compound  symmetry  case  functional  result
monoclinic WO3  P21/c  +1.6% biaxial strain in the (001) plane, other dimensions held  DFT-PBEsol  average nearest-neighbor distance 1.811 Å; shortest W nearest-neighbour distance 1.801 Å; maximum distance from W to its first-shell neighbors 2.088 Å
PbZrO3  P4mm  -  DFT-r2SCAN  average nearest-neighbor distance 2.135 Å; unit-cell parameter a 4.134 Å; ⟨dNN⟩ (Zr site, 5-fold coordination) 2.070 Å
Ag10Cu2Sn3Sb  Pm, monoclinic  uniaxial ε_[010] = +1.6%, ε⊥ = 0  DFT-r2SCAN  average nearest-neighbor distance 2.877 Å; shortest Sn nearest-neighbour distance 2.829 Å; maximum distance from Sn to its first-shell neighbors 3.084 Å
VTe2  -  2D form, keeping the CrTe2 lattice  DFT-PBEsol  average nearest-neighbor distance 2.655 Å; thickness between the outermost atoms 3.474 Å; ⟨dNN⟩ (V site, 6-fold coordination) 2.685 Å
Mn2Co3Pt3  Pmm2, orthorhombic  keeping the Mn2Co3Ni3 lattice  DFT-PBEsol  average nearest-neighbor distance 2.324 Å; ⟨dNN⟩ (Pt site, 12-fold coordination) 2.479 Å
TiO2  P3221  +1.6% uniaxial strain along [1-100], other dimensions held  DFT-r2SCAN  average nearest-neighbor distance 1.818 Å; shortest Ti nearest-neighbour distance 1.816 Å; maximum distance from Ti to its first-shell neighbors 1.820 Å
PbTiO2S  P4/mmm, tetragonal  keeping the PbHfO2S lattice  DFT-PBE  average nearest-neighbor distance 2.342 Å; ⟨dNN⟩ (Ti site, 4-fold coordination) 2.064 Å
CoN  F-43m, cubic  uniaxial ε_[111] = -3.6%, ε⊥ = 0  DFT-PBE  average nearest-neighbor distance 1.801 Å; shortest Co nearest-neighbour distance 1.801 Å; maximum distance from Co to its first-shell neighbors 1.823 Å
2H-WTe2  -  -  rev-vdW-DF2  average nearest-neighbor distance 2.738 Å; unit-cell parameter a 3.546 Å; ⟨dNN⟩ (Te site, 3-fold coordination) 2.738 Å
GaSbSe2Te  -  2D form  DFT-PBEsol  average nearest-neighbor distance 2.681 Å; thickness between the outermost atoms 6.875 Å; unit-cell parameter a 3.889 Å; b 6.864 Å; ⟨dNN⟩ (Ga site, 6-fold coordination) 2.767 Å
Sc3AlO6  R3, rhombohedral  keeping the In3AlO6 lattice  DFT-PBE  average nearest-neighbor distance 2.049 Å; ⟨dNN⟩ (Sc site, 6-fold coordination) 2.193 Å
Mo6PtAl  Pm-3  +1.6% biaxial strain in the (110) plane, other dimensions held  DFT-PBEsol  average nearest-neighbor distance 2.537 Å; shortest Al nearest-neighbour distance 2.763 Å; maximum distance from Al to its first-shell neighbors 2.793 Å
GeSb2SeTe3  -  2D form, uniaxial strain εxx = -1%, x ∥ shortest lattice vector  DFT-PBEsol  average nearest-neighbor distance 2.906 Å; thickness between the outermost atoms 10.67 Å; shortest Te nearest-neighbour distance 2.772 Å; maximum distance from Te to its first-shell neighbors 3.171 Å; resulting in-plane strain in the transverse direction 0.233 %
Li7VAs4  C2/c, monoclinic  +2.4% [100]/[010] shear strain  DFT-PBEsol  average nearest-neighbor distance 2.482 Å; shortest Li nearest-neighbour distance 2.522 Å; maximum distance from Li to its first-shell neighbors 3.092 Å
Na6Sn2S7  C2/c, monoclinic  (100) plane strained biaxially by -2.25%, remaining dimensions unchanged  DFT-PBE  average nearest-neighbor distance 2.565 Å; shortest Sn nearest-neighbour distance 2.378 Å; maximum distance from Sn to its first-shell neighbors 2.462 Å
SnSiO4  C2221, orthorhombic  keeping the GeSiO4 lattice  DFT-PBE  average nearest-neighbor distance 1.691 Å; ⟨dNN⟩ (Sn site, 4-fold coordination) 1.955 Å